Simulation summary

RhTh3Te2 in P4/mmm | r²SCAN+rVV10 (remark: the magnetic order is undecided) | net spin moment 0.19 μB per atom
NaSn3Se4 in Cmmm | r²SCAN+rVV10 | net spin moment 0.00 μB per atom
CdAlAsSe in R3m | HSE06+D3 | net spin moment 0.00 μB per atom
Sr3Ag4Ga4 in Immm | DFT (LDA) | net spin moment 0.00 μB per atom
BaCd in Cmcm | r²SCAN+rVV10 | net spin moment 0.00 μB per atom
Lu6WO12 in R-3 | DFT-HSE06 | net spin moment 0.00 μB per atom
ZrMn6Sn6 in P6/mmm | DFT-r2SCAN | net spin moment 0.00 μB per atom
ordered HgSe0.8S0.2 in R3m | r²SCAN+rVV10 | net spin moment 0.00 μB per atom
quadruple perovskite LaCu3Ru4O12 | DFT-r2SCAN | net spin moment 0.20 μB per atom
Ca2La2MgTi3O12 in P-1 | r²SCAN+rVV10 | net spin moment 0.00 μB per atom
CuZn2AlTe4 in I-42m | HSE06+D3 | net spin moment 0.00 μB per atom
MnNi7 in Fm-3m | DFT-r2SCAN | net spin moment 1.07 μB per atom